Simulation summary

Formula & Space group & Functional & Result \\
\hline
orthorhombic PdCs$_{2}$Se$_{2}$ & Immm & r²SCAN+rVV10 & electron band mass 1.30 mₑ \\
monoclinic TiLiKN$_{2}$ & C2/m & HSE & calculated energy gap 3.0 eV \\